First-principles data

| Compound | Space group | Functional | Result |
|---|---|---|---|
| Be2Sn2As3P | #5 | r²SCAN+rVV10 | density 4.96 g/cm³; energy above competing phases 2 meV/atom; cohesive energy 3.69 eV/atom |
| SrSnO2 | Pmmn | rev-vdW-DF2 | density 4.73 g/cm³; energy above competing phases 108 meV/atom |